{"formula": "Si vacancy (V_Si) near the SiO₂/4H-SiC(11̄00) interface", "case": "0.2 Å into the 4H-SiC from interface 2, at a site bonded to 3 C + 1 O", "xc": "TASK", "remark": "one site in one model; a metastable level in HSE06; a broken-symmetry spin state; the same calculation in HSE06 missed its lab check", "position of the -1/-2 charge transition level relative to the valence-band maximum of 4H-SiC [eV]": 1.75}